Simulation summary

Crystal & Symmetry & System & Theory & E$_{strain}$ [meV atom⁻¹] & Average in-plane stress (tensile positive) [GPa] \\
\hline
rubidium lead iodide (RbPb$_2$I$_5$) & No. 140 & +2.25% biaxial strain parallel to (110) & PBE+D3(BJ) & 3.955 & 0.713 \\
ordered Ge$_{0.3}$Si$_{0.7}$ & No. 44 & -0.8% biaxial strain parallel to (001) & GFN1-xTB (tight binding) & 1.141 & -1.015 \\
ordered Hf$_{0.25}$Ti$_{0.75}$Si$_{0.75}$Ge$_{0.25}$ & No. 6 & +2.4% biaxial strain parallel to (010) & PET-OMAD-S (machine-learned potential) & 12.58 & 5.231 \\
ordered Sn$_{0.375}$Si$_{0.625}$ & No. 160 & +2.4% biaxial strain parallel to (0001) & MACE-MPA-0 (machine-learned potential) & 11.05 & 2.764 \\